* K2TlPdF6 (space group C2/m): r²SCAN electron density of states mass 4.8 m_e, effective density of conduction states at 300 K 2.6e+20 per cm³, distance to the next conduction band of its spin 0.47 eV, hole mass 1.9 m_e, hole density of states mass 1.8 m_e, effective density of valence states at 300 K 6.2e+19 per cm³
* breyite (CaSiO3) (space group P-1): r²SCAN electron density of states mass 0.51 m_e, effective density of conduction states at 300 K 9e+18 per cm³, distance to the next conduction band 1.09 eV, hole mass 3.1 m_e, hole density of states mass 7.7 m_e, effective density of valence states at 300 K 5.3e+20 per cm³
* Cs5Au4Br (space group Immm): r²SCAN electron density of states mass 1.2 m_e, effective density of conduction states at 300 K 3.5e+19 per cm³, distance to the next conduction band 0.09 eV, hole mass 1.1 m_e, hole density of states mass 2.0 m_e, effective density of valence states at 300 K 7e+19 per cm³
* La2PH3 (space group P-3m1): r²SCAN electron density of states mass 0.94 m_e, effective density of conduction states at 300 K 2.3e+19 per cm³, distance to the next conduction band 1.32 eV, hole mass 1.1 m_e, hole density of states mass 2.9 m_e, effective density of valence states at 300 K 1.2e+20 per cm³
* K2NiCl5 (space group I4mm): r²SCAN+U+rVV10 electron density of states mass 3.3 m_e, effective density of conduction states at 300 K 1.5e+20 per cm³, distance to the next conduction band of its spin 4.99 eV, distance to the conduction bottom of the other spin 1.47 eV, hole mass 1.6 m_e, hole density of states mass 4.8 m_e
* La3LuBeS7 (space group P63): r²SCAN electron density of states mass 3.4 m_e, effective density of conduction states at 300 K 1.6e+20 per cm³, distance to the next conduction band 0.84 eV, hole mass 1.1 m_e, hole density of states mass 1.5 m_e, effective density of valence states at 300 K 4.6e+19 per cm³
* C9H14N2O6 (space group P21): r²SCAN+rVV10 electron density of states mass 13 m_e, effective density of conduction states at 300 K 1.2e+21 per cm³, distance to the next conduction band 0.00 eV, hole mass 2.9 m_e, hole density of states mass 3.0 m_e, effective density of valence states at 300 K 1.3e+20 per cm³
* zero-dimensional perovskite Cs4SnBr6: r²SCAN+rVV10 electron density of states mass 1.3 m_e, effective density of conduction states at 300 K 3.6e+19 per cm³, distance to the next conduction band 0.17 eV, hole mass 6.3 m_e, hole density of states mass 7.7 m_e, effective density of valence states at 300 K 5.4e+20 per cm³
* Ag(NH3)2F·2NH3 (space group Pnna): r²SCAN+rVV10 electron density of states mass 0.75 m_e, effective density of conduction states at 300 K 1.6e+19 per cm³, distance to the next conduction band 0.54 eV, hole mass 1.4 m_e, hole density of states mass 5.1 m_e, effective density of valence states at 300 K 2.9e+20 per cm³
* Na4MgGe2S6 (space group C2): r²SCAN electron density of states mass 1.9 m_e, effective density of conduction states at 300 K 6.4e+19 per cm³, distance to the next conduction band 0.97 eV, hole mass 1.8 m_e, hole density of states mass 4.0 m_e, effective density of valence states at 300 K 2e+20 per cm³
* Ba5Si2N6 (space group C2/c): r²SCAN electron density of states mass 0.59 m_e, effective density of conduction states at 300 K 1.1e+19 per cm³, distance to the next conduction band 0.31 eV, hole mass 2.2 m_e, hole density of states mass 3.8 m_e, effective density of valence states at 300 K 1.9e+20 per cm³
* ThPoO (space group P4/nmm): r²SCAN+rVV10 electron density of states mass 0.87 m_e, effective density of conduction states at 300 K 2e+19 per cm³, distance to the next conduction band 0.49 eV, hole mass 0.36 m_e, hole density of states mass 1.0 m_e, effective density of valence states at 300 K 2.6e+19 per cm³
* Ba2CuF7 (space group C2/c): r²SCAN electron density of states mass 32 m_e, effective density of conduction states at 300 K 4.6e+21 per cm³, distance to the next conduction band 0.00 eV, hole mass 23 m_e, hole density of states mass 18 m_e, effective density of valence states at 300 K 1.9e+21 per cm³
* Cs2ZrW3O12 (space group C2): r²SCAN electron density of states mass 5.1 m_e, effective density of conduction states at 300 K 2.9e+20 per cm³, distance to the next conduction band 0.53 eV, hole mass 3.5 m_e, hole density of states mass 8.0 m_e, effective density of valence states at 300 K 5.6e+20 per cm³
* Rb2Na3CuAs2 (space group P63/mmc): r²SCAN+rVV10 electron density of states mass 0.25 m_e, effective density of conduction states at 300 K 3.1e+18 per cm³, distance to the next conduction band 0.58 eV, hole mass 2.2 m_e, hole density of states mass 4.1 m_e, effective density of valence states at 300 K 2.1e+20 per cm³
* NaTlInCl3 (space group P21/m): r²SCAN+rVV10 electron density of states mass 1.0 m_e, effective density of conduction states at 300 K 2.7e+19 per cm³, distance to the next conduction band 0.80 eV, hole mass 0.44 m_e, hole density of states mass 1.5 m_e, effective density of valence states at 300 K 4.4e+19 per cm³
* SrNdAgSe2S (space group Cmcm): r²SCAN+rVV10 electron density of states mass 0.72 m_e, effective density of conduction states at 300 K 1.5e+19 per cm³, distance to the next conduction band 0.24 eV, hole mass 0.83 m_e, hole density of states mass 0.92 m_e, effective density of valence states at 300 K 2.2e+19 per cm³
* Th3N4 (space group R-3m): r²SCAN electron density of states mass 3.2 m_e, effective density of conduction states at 300 K 1.4e+20 per cm³, distance to the next conduction band 1.03 eV, hole mass 1.1 m_e, hole density of states mass 3.6 m_e, effective density of valence states at 300 K 1.7e+20 per cm³
* Ca2ZrVO6 (space group C2/m): r²SCAN+U electron density of states mass 2.5 m_e, effective density of conduction states at 300 K 1e+20 per cm³, distance to the next conduction band of its spin 0.13 eV, hole mass 10 m_e, hole density of states mass 18 m_e, effective density of valence states at 300 K 2e+21 per cm³
* C6H24Cl6N3Sb (space group P-1): r²SCAN+rVV10 electron density of states mass 9.6 m_e, effective density of conduction states at 300 K 7.5e+20 per cm³, distance to the next conduction band 0.19 eV, hole mass 24 m_e, hole density of states mass 11 m_e, effective density of valence states at 300 K 8.9e+20 per cm³
* C8H7EuO9S (space group P-1): r²SCAN+rVV10 electron density of states mass 16 m_e, effective density of conduction states at 300 K 1.7e+21 per cm³, distance to the next conduction band of its spin 0.06 eV, distance to the conduction bottom of the other spin 3.16 eV, hole mass 22 m_e, hole mass within layers 17 m_e
* RbCuPuTe3 (space group Cmcm): r²SCAN+rVV10 electron density of states mass 11 m_e, effective density of conduction states at 300 K 9.1e+20 per cm³, distance to the next conduction band of its spin 0.00 eV, hole mass 2.1 m_e, hole density of states mass 4.8 m_e, effective density of valence states at 300 K 2.6e+20 per cm³
* C10H14Cl6N4Sn (space group P-1): r²SCAN+rVV10 electron density of states mass 2.1 m_e, effective density of conduction states at 300 K 7.5e+19 per cm³, distance to the next conduction band 1.03 eV, hole mass 16 m_e, hole density of states mass 10 m_e, effective density of valence states at 300 K 8.4e+20 per cm³
* C11H8BrNO3 (space group P-1): r²SCAN+rVV10 electron density of states mass 8.5 m_e, effective density of conduction states at 300 K 6.2e+20 per cm³, distance to the next conduction band 0.11 eV, hole density of states mass 18 m_e, effective density of valence states at 300 K 1.9e+21 per cm³, distance to the next valence band 0.11 eV
* Cu3Mg2SbO6 (space group R-3c): r²SCAN electron density of states mass 0.68 m_e, effective density of conduction states at 300 K 1.4e+19 per cm³, distance to the next conduction band 0.80 eV, hole mass 3.9 m_e, hole density of states mass 8.8 m_e, effective density of valence states at 300 K 6.6e+20 per cm³
* CaInGaF6 (space group P312): r²SCAN electron density of states mass 0.73 m_e, effective density of conduction states at 300 K 1.6e+19 per cm³, distance to the next conduction band 1.40 eV, hole mass 1.9 m_e, hole density of states mass 2.8 m_e, effective density of valence states at 300 K 1.2e+20 per cm³
* Sr2PmPaS6 (space group P21/c): r²SCAN+rVV10 electron density of states mass 18 m_e, effective density of conduction states at 300 K 1.9e+21 per cm³, distance to the next conduction band 0.00 eV, hole mass 1.8 m_e, hole density of states mass 6.0 m_e, effective density of valence states at 300 K 3.7e+20 per cm³
* Li16Ta2ON8 (space group R-3): r²SCAN electron density of states mass 1.8 m_e, effective density of conduction states at 300 K 6e+19 per cm³, distance to the next conduction band 0.54 eV, hole mass 4.8 m_e, hole density of states mass 12 m_e, effective density of valence states at 300 K 1e+21 per cm³
* SrSmCuSe3 (space group Cmcm): r²SCAN+rVV10 electron density of states mass 0.72 m_e, effective density of conduction states at 300 K 1.5e+19 per cm³, distance to the next conduction band 0.36 eV, hole mass 0.92 m_e, hole density of states mass 1.4 m_e, effective density of valence states at 300 K 4.3e+19 per cm³
* BaMoTeO5F2 (space group P21/c): r²SCAN electron density of states mass 5.3 m_e, effective density of conduction states at 300 K 3e+20 per cm³, distance to the next conduction band 0.00 eV, hole mass 2.2 m_e, hole density of states mass 2.5 m_e, effective density of valence states at 300 K 9.8e+19 per cm³
* BiAu5S4 (space group P-1): r²SCAN electron density of states mass 0.67 m_e, effective density of conduction states at 300 K 1.4e+19 per cm³, distance to the next conduction band 0.33 eV, hole mass 0.72 m_e, hole density of states mass 0.82 m_e, effective density of valence states at 300 K 1.9e+19 per cm³
* C14H19N (space group P-1): r²SCAN+rVV10 electron density of states mass 8.6 m_e, effective density of conduction states at 300 K 6.4e+20 per cm³, distance to the next conduction band 0.06 eV, hole mass 12 m_e, hole density of states mass 12 m_e, effective density of valence states at 300 K 1e+21 per cm³